Computed values

formula, symmetry, system, method, interatomic distance of the most elongated Ga-N neighbor pair at 27.5% strain in tension [angstrom], interatomic distance of the most elongated Ga-N neighbor pair at 30% strain in tension [angstrom], interatomic distance of the most elongated Ga-N neighbor pair at 32.5% strain in tension [angstrom]
gallium nitride, "F4̄3m, cubic", [110] tensile deformation with full transverse and shear relaxation, DFT (r2SCAN), 2.181, 2.206, 2.203